[rev-vdW-DF2] N-transfer step from adsorbed NBN to the Ru(10-15) surface, NBN* → BN* + N* (remark: this method missed its lab check; the barrier may be too low, as DFT didn't follow the whole path): activation barrier from the adsorbed reactant = 1.13 eV
[optB88-vdW//rev-vdW-DF2] H-transfer step from adsorbed CHOH to the Mo(111) surface, CHOH* → HCO* + H* (remark: the same calculation in rev-vdW-DF2 missed its lab check): activation barrier from the adsorbed reactant = 0.43 eV